Task: estimate the LAK on r²SCAN geometries result for an O vacancy holding one H (charge 0; as H on metal; the missing O was bonded to 2 Ga and 1 Zn; nearest metals Ga at 2.1 Å, Ga at 2.5 Å, Zn at 2.7 Å, Ga at 3.4 Å and In at 3.4 Å) in amorphous InGaZnO4 of low density (5.24 g/cm³) (remark: not checked against measurements; a learned potential made the glass; this form is never the stable one in HSE06).
Answer: RMS field spread σ$_B$ of the whole In, Ga and H EPR hyperfine pattern about its center of gravity 138.8 mT, rms width of the whole ESR spectrum from In, Ga and H hyperfine coupling with the dominant nucleus omitted 12.0 mT and unpaired-spin participation ratio relative to the cell size (about 170 atoms) 0.022